Formula	Space group	System	Theory	Remark	Result
Ru2Al3	I4/mmm	antisite disorder, long-range order parameter 0.90, where 1 is ordered and 0 random, atoms at rest, averaged over directions	LDA + Kubo-Greenwood on PBEsol geometries	not checked against measurements; run without spin, though such a defect may be magnetic	residual resistivity 200 μΩ cm
half-Heusler MgNiSb	F-43m, No. 216	(001) single crystal, transport along [110], fully diffuse surface scattering (p = 0)	r2SCAN + a Boltzmann size-effect model	not checked against measurements; its bulk resistivity comes from a calculation that missed its lab check	square-wire resistivity at 295 K (5 nm wide) 31.4 μΩ cm; square-wire resistivity at 295 K (10 nm wide) 19.6 μΩ cm; square-wire resistivity at 295 K (20 nm wide) 13.7 μΩ cm
amorphous In-Ga-Zn-O (In:Ga:Zn = 2:1:3)	-	In atom (bonded to 5 O; to 6 O without the defect; 2.92 Å from the defect) at interstitial H (charge -1; as H on metal; nearest metals Zn at 1.6 Å, Zn at 1.7 Å, In at 2.9 Å, In at 3.1 Å and Zn at 3.3 Å)	r2SCAN meta-GGA	not checked against measurements; a learned potential made the glass; usually not the lowest form at this charge; without the cell's charged background, about 0.2 eV higher per unit of positive charge; with the core hole its sign may differ	initial-state In 1s binding-energy shift (relative to its element's mean in the defect-free film) 0.45 eV; initial-state In 1s binding-energy shift (relative to the same atom without the defect) -0.16 eV
amorphous In-Ga-Zn-O (In:Ga:Zn = 1:4:1)	-	O atom (bonded to 2 In and 1 Ga at 1.85 to 2.14 Å), defect-free, melt-quenched sample 2	LAK on r2SCAN geometries	such values missed their lab check; a learned potential made the glass	quadrupole coupling C_Q of ¹⁷O 4.78 MHz
gaseous Si(SH)3⁻	-	singlet, anion of: tris(sulfanyl)silicon	ωB97X-D3(BJ)	-	shortest Si-S distance (center to ligand) 2.230 Å; longest Si-S distance (center to ligand) 2.247 Å; smallest S-Si-S angle 93 degrees; largest S-Si-S angle 102 degrees
4H-carborundum	P6₃mc, No. 186	Na(C), 4H, C(h) site, q = +3, Na off-site in an interstitial-vacancy-like geometry, no phonon-carrier scattering, n_def = 1e20 cm⁻³, isotropic average	HSE06 (partly with r2SCAN force constants) + T-matrix and Boltzmann transport	the same calculation in r2SCAN missed its lab check on dopants that give free carriers; the defect's scattering is probably a little low; from a small supercell, whose images affect the defect strongly	lattice thermal conductivity at 200 K 189 W/(m K); lattice thermal conductivity at 400 K 106 W/(m K); lattice thermal conductivity at 600 K 79.5 W/(m K)
the gas-phase dissociative electron attachment e⁻ + nOctSH → CH2CH2CH2CH2CH2CH2SH + C2H5⁻	-	parent molecule: 1-octanethiol	B2GP-PLYP-D3(BJ)//ωB97X-D3(BJ)	not checked against measurements	thermochemical threshold energy at 0 K 3.98 eV
F_O defect in a-In-Ga-Zn-O with a cation ratio of In:Ga:Zn = 2:1:1	-	for EF at the conduction band minimum and ½F₂ and ½O₂ reservoirs, at the oxygen site formerly bound to zinc at 1.99 and 2.02 Å and indium at 2.15 and 2.17 Å	HSE06 (relaxed in HSE06)	a learned potential made the glass; not checked against measurements; one site in one model	formation energy (charge +1) -0.76 eV
gaseous ZrCl(OH)3⁻	-	doublet, anion of: chlorotrihydroxozirconium	ωB97X-D3(BJ)	the ion is at best metastable	Hirshfeld spin population on each hydroxo ligand 0.02
gaseous SnCl(OH)2⁺	-	singlet, cation of: chlorodihydroxotin	ωB97X-D3(BJ)	-	Sn-Cl distance 2.214 Å; Sn-O distance (center to ligand) 1.882 Å; smallest Cl-Sn-O angle 119 degrees; largest Cl-Sn-O angle 125 degrees; O-Sn-O angle 116 degrees
Si–O bond cleavage in the silicon cluster model SiH₂(SiH₃)-OH by H₃PO₄ in aqueous solution	-	3 additional explicit water molecules, 1 M etchant, associative mechanism	PBE0-D3(BJ)/SMD//B3LYP-D4	this method missed its lab check; a structure keeps a stray imaginary mode	Gibbs energy of the intermediate relative to the separated reactants (adduct, 25 °C) 30.7 kJ/mol
sapphire (aluminum(III) oxide)	-	(F(O) + F(O)) complex, net charge -2 e	r2SCAN meta-GGA	the vacancy's electrons may be shared out unevenly	Bader charge of Al (one atom 1.7 Å from the defect's centre) 1.20 e; Bader charge of Al (one atom 1.8 Å from the defect's centre) 2.41 e; Bader charge of Al (one atom 1.9 Å from the defect's centre) 2.52 e; Bader charge of Al (one atom 2.3 Å from the defect's centre) 2.12 e; Bader charge of O (one atom 2.5 Å from the defect's centre) -1.68 e; Bader charge of O (one atom 2.6 Å from the defect's centre) -1.65 e